DFT results

Calculations on tetragonal TbPO4 with PBE yield a top Γ-point phonon frequency ν_max with the long-range dipole-dipole (LO-TO) correction of 1133 cm⁻¹.
Calculations on rock-salt EuTe with optB88-vdW (remark: the same as without the splitting, since it is a metal in optB88-vdW) yield a top Γ-point phonon frequency ν_max with the long-range dipole-dipole (LO-TO) correction of 115 cm⁻¹. In the lab, EuTe (phase not stated) shows a zone-centre LO phonon of 145 cm⁻¹ (1.8 K, resonant Raman scattering).
Calculations on YAG (Y3Al5O12) (Ia-3d) with RPBE yield a top Γ-point phonon frequency ν_max with the long-range dipole-dipole (LO-TO) correction of 814 cm⁻¹.
With PBE, we obtain for corundum-type Mg4Ta2O9 (P-3c1) a top Γ-point phonon frequency ν_max with the long-range dipole-dipole (LO-TO) correction of 786 cm⁻¹.
Calculations on KTaO3 (Pm-3m) with RPBE yield a top Γ-point phonon frequency ν_max with the long-range dipole-dipole (LO-TO) correction of 733 cm⁻¹.
Calculations on SiP2O7 (Pa-3) with r2SCAN+D3 yield a top Γ-point phonon frequency ν_max with the long-range dipole-dipole (LO-TO) correction of 1368 cm⁻¹.
With PBE+D3, we obtain for 2H-SnS2 (P-3m1) a top Γ-point phonon frequency ν_max with the long-range dipole-dipole (LO-TO) correction of 348 cm⁻¹.
With HSE06+D3, we obtain for wakefieldite (YVO4) a top Γ-point phonon frequency ν_max with the long-range dipole-dipole (LO-TO) correction of 1007 cm⁻¹.
With B3LYP, we obtain for layered LiCoO2 a top Γ-point phonon frequency ν_max with the long-range dipole-dipole (LO-TO) correction of 709 cm⁻¹.
Calculations on scheelite-type SrMoO4 (I41/a) with r2SCAN0 yield a top Γ-point phonon frequency ν_max with the long-range dipole-dipole (LO-TO) correction of 960 cm⁻¹.
Calculations on Na2IrO3 (C2/m) with PBEsol (remark: the same as without the splitting, since it is a metal in PBEsol) yield a top Γ-point phonon frequency ν_max with the long-range dipole-dipole (LO-TO) correction of 543 cm⁻¹.
With PBE+D3, we obtain for Ca12Al14O33 (I-4) a top Γ-point phonon frequency ν_max with the long-range dipole-dipole (LO-TO) correction of 910 cm⁻¹.
Calculations on Be (P6_3/mmc) with r2SCAN+rVV10 (remark: the same as without the splitting, since it has no polar mode) yield a top Γ-point phonon frequency ν_max with the long-range dipole-dipole (LO-TO) correction of 713 cm⁻¹.
Calculations on spinel ZnFe2O4 with PBE0 yield a top Γ-point phonon frequency ν_max with the long-range dipole-dipole (LO-TO) correction of 681 cm⁻¹.
Calculations on LaVO4 (P2_1/c) with r2SCANh yield a top Γ-point phonon frequency ν_max with the long-range dipole-dipole (LO-TO) correction of 963 cm⁻¹.
With r2SCAN+D3, we obtain for cubic BaF2 a top Γ-point phonon frequency ν_max with the long-range dipole-dipole (LO-TO) correction of 344 cm⁻¹ and a longitudinal optical phonon frequency at the Γ point of 344 cm⁻¹. In experiments on BaF2 (Fm-3m), the zone-centre LO phonon is 326 cm⁻¹ (fluorite, 298 K).
With revPBE, we obtain for zircon-type ScPO4 (I4_1/amd) a top Γ-point phonon frequency ν_max with the long-range dipole-dipole (LO-TO) correction of 1136 cm⁻¹.
Calculations on geikielite (MgTiO3) (R-3) with PBEsol yield a top Γ-point phonon frequency ν_max with the long-range dipole-dipole (LO-TO) correction of 794 cm⁻¹.
Calculations on pyrochlore Y2Ti2O7 (Fd-3m) with r2SCAN yield a top Γ-point phonon frequency ν_max with the long-range dipole-dipole (LO-TO) correction of 785 cm⁻¹.
With LDA, we obtain for α-KHF2 (I4/mcm) a top Γ-point phonon frequency ν_max with the long-range dipole-dipole (LO-TO) correction of 1979 cm⁻¹.
With r2SCAN+rVV10, we obtain for fluorite-type PbF2 a top Γ-point phonon frequency ν_max with the long-range dipole-dipole (LO-TO) correction of 333 cm⁻¹ and a longitudinal optical phonon frequency at the Γ point of 333 cm⁻¹. Measurements on it find a zone-centre LO phonon of 340 cm⁻¹ (fluorite, 100 K).
With r2SCAN, we obtain for AlTi4N3 MAX phase (remark: the same as without the splitting, since it is a metal in r²SCAN) a top Γ-point phonon frequency ν_max with the long-range dipole-dipole (LO-TO) correction of 613 cm⁻¹.
Calculations on ZrSiS (P4/nmm) with r2SCAN+D4 (remark: the same as without the splitting, since it is a metal in r²SCAN+D4) yield a top Γ-point phonon frequency ν_max with the long-range dipole-dipole (LO-TO) correction of 348 cm⁻¹.
With r2SCAN+rVV10, we obtain for cubic perovskite KMgF3 a top Γ-point phonon frequency ν_max with the long-range dipole-dipole (LO-TO) correction of 580 cm⁻¹.
With AM05, we obtain for rock-salt CoO (remark: the same as without the splitting, since it is a metal in AM05) a top Γ-point phonon frequency ν_max with the long-range dipole-dipole (LO-TO) correction of 358 cm⁻¹. Measurements on it find a zone-centre LO phonon of 520 cm⁻¹ (rock-salt, neutron scattering).
Calculations on KPb2Cl5 (P2_1/c) with HSE06 (remark: it relaxed far from the starting structure) yield a top Γ-point phonon frequency ν_max with the long-range dipole-dipole (LO-TO) correction of 227 cm⁻¹.
With revPBE, we obtain for rock-salt RbBr (Fm-3m) a top Γ-point phonon frequency ν_max with the long-range dipole-dipole (LO-TO) correction of 108 cm⁻¹ and a longitudinal optical phonon frequency at the Γ point of 108 cm⁻¹. As measured, it has a zone-centre LO phonon of 127 cm⁻¹ (infrared reflectivity oscillator fit).
Calculations on BiCu3S3 (P2_12_12_1) with revPBE yield a top Γ-point phonon frequency ν_max with the long-range dipole-dipole (LO-TO) correction of 314 cm⁻¹.
With optB86b-vdW, we obtain for Ta2AlC MAX phase (P6_3/mmc) (remark: the same as without the splitting, since it is a metal in optB86b-vdW) a top Γ-point phonon frequency ν_max with the long-range dipole-dipole (LO-TO) correction of 668 cm⁻¹.
With BLYP, we obtain for tetragonal AgGaS2 a top Γ-point phonon frequency ν_max with the long-range dipole-dipole (LO-TO) correction of 340 cm⁻¹.
With PBE+U, we obtain for pyrophanite (MnTiO3) (R-3) a top Γ-point phonon frequency ν_max with the long-range dipole-dipole (LO-TO) correction of 718 cm⁻¹.
Calculations on Y-123 (Ba2YCu3O7) with rev-vdW-DF2 (remark: the same as without the splitting, since it is a metal in rev-vdW-DF2) yield a top Γ-point phonon frequency ν_max with the long-range dipole-dipole (LO-TO) correction of 574 cm⁻¹.